Computed values

We ran DFT (r2SCAN) on Co at the Pt position (Co_Pt) in sperrylite (platinum diarsenide) (1 of 8 replaced) and found that its cell parameter a is 5.973 Å, its avg. dopant–NN distance (6 neighbors) is 2.390 Å and its atomic volume change ΔΩ/Ω_0 is -1.740 %.
When η-MgZn₂ (P6₃/mmc, no. 194) is calculated with DFT-PBEsol, the cell parameter a is 5.140 Å and the unit cell dimension c is 8.325 Å. In experiments on MgZn2 (P63/mmc), a = 5.18, c = 8.52 Å (C14 Laves).
When In at the Co position (In_Co) in Mg₂CoZnO₄ (Pmm2, no. 25) (1 of 4 replaced) is calculated with DFT-PBEsol, the cell parameter a is 3.001 Å, the b-axis length is 3.018 Å, the unit cell dimension c is 8.533 Å, the avg. dopant–NN distance (6 neighbors) is 2.162 Å and the atomic volume change ΔΩ/Ω_0 is 3.241 %.
When Al substituting for Sn in ZnSnO3 (P2/c) (12.5% Al) is calculated with DFT-PBE, the cell parameter a is 7.994 Å, the b-axis length is 5.265 Å, the unit cell dimension c is 5.405 Å, the avg. dopant–NN distance (6 neighbors) is 2.030 Å and the atomic volume change ΔΩ/Ω_0 is -2.801 %.
We ran DFT-PBEsol on In at the Zn position (In_Zn) in CdZn₂O₃ (Imm2, no. 44) (1 of 10 replaced) and found that its cell parameter a is 3.330 Å, its b-axis length is 10.10 Å, its unit cell dimension c is 4.764 Å, its avg. dopant–NN distance (4 neighbors) is 2.083 Å and its atomic volume change ΔΩ/Ω_0 is 2.488 %.
We ran DFT (r2SCAN) on S at the As position (S_As) (site 1 of 4) in ordered InP₀.₂As₀.₈ (Cm, no. 8) (1 of 12 replaced) and found that its cell parameter a is 7.481 Å, its b-axis length is 4.308 Å, its unit cell dimension c is 17.59 Å, its avg. dopant–NN distance (4 neighbors) is 2.666 Å and its atomic volume change ΔΩ/Ω_0 is 0.586 %.
We ran DFT (r2SCAN) on Sb at the As position (Sb_As) (site 2 of 5) in In₆PAs₅ (P3m1, no. 156) (1 of 20 replaced) and found that its cell parameter a is 4.310 Å, its unit cell dimension c is 21.09 Å, its avg. dopant–NN distance (4 neighbors) is 2.763 Å and its atomic volume change ΔΩ/Ω_0 is 0.932 %.
We ran DFT-PBEsol on a two-dimensional crystal of ZnSnBr₆ and found that its cell parameter a is 6.570 Å, its average nearest-neighbor distance is 2.603 Å, its vertical height h between the lowest and highest atoms is 3.022 Å and its avg. distance from Br to its 2 NNs is 2.612 Å.
When VGe₃ (Pm3̄n, no. 223) is calculated with DFT-PBE, the cell parameter a is 5.094 Å.
We ran DFT-PBEsol on P at the Ge position (P_Ge) in Si₂CGe (P3m1, no. 156) (25% P doping) and found that its cell parameter a is 3.417 Å, its unit cell dimension c is 5.875 Å, its avg. dopant–NN distance (4 neighbors) is 2.258 Å and its atomic volume change ΔΩ/Ω_0 is -1.595 %.
When 3R-molybdenum ditelluride is calculated with rev-vdW-DF2, the cell parameter a is 3.556 Å, the unit cell dimension c is 21.16 Å, the mass density is 7.552 g/cm^3, the average nearest-neighbor distance is 2.739 Å and the mean spacing of neighbouring layers is 7.052 Å. Experimentally, MoTe2 (hexagonal, P63/mmc) has a density of 7.7 g/cm³ (298 K).
We ran DFT-PBEsol on Sb at the Ge position (Sb_Ge) in ordered Ge₀.₂Si₀.₈C (I4̄, no. 82) (1 of 4 replaced) and found that its cell parameter a is 6.985 Å, its unit cell dimension c is 4.443 Å and its atomic volume change ΔΩ/Ω_0 is 1.196 %.